{"compound": "Ba3Zr2O7", "space_group": "I4/mmm", "system": "(112) surface, ending in Ba (out of BaO) over O (out of BaO) and 2 O", "method": "r²SCAN", "outward relaxation of surface Ba atoms relative to the slab center [Å]": -0.33}
{"compound": "monoclinic Ga2S3", "space_group": "C2/m, #12", "method": "HSE06", "theoretical monolayer bandgap Eg [eV]": 2.62}
{"compound": "orthorhombic Tm2ReB6(100)", "space_group": "Pbam, #55", "system": "terminated by B over half a plane of B and Tm", "method": "r²SCAN", "E_surf [J/m^2]": 2.91}
{"compound": "monoclinic Sr2Bi2O2Se3", "space_group": "C2/m, #12", "system": "Eu at the Bi position (EuBi), in the growth that favours it most", "method": "r2SCAN with HSE06 band edges", "energy of defect formation with the Fermi level at the gap centre [eV]": 0.52}